Crystal & Case & Functional & Remark & Spin-up minus spin-down s-electron count in the atomic PAW sphere [electrons] \\
\hline
low-density non-crystalline InGaZnO₄ (mass density 4.75 g/cm³) & H atom (neighbours Zn at 1.68 Å (which has 3 O), Ga at 1.95 Å (4 O); nearest O at 2.62 and 2.69 Å) at interstitial H (charge 0; as H on metal; nearest metals Zn at 1.7 Å, Ga at 2.0 Å, Zn at 3.3 Å, Zn at 3.7 Å and In at 3.7 Å) & r²SCAN & a learned potential made the glass; the structure isn't a minimum in HSE06; this form is never the stable one in HSE06 & 0.132 \\